r2SCAN+D4 predicts that a (11-20)-oriented ordered Mg0.25Hg0.75Se0.25Te0.75 surface (R3m, no. 160) (9.1 Å film) has an ionisation energy of 5.44 eV.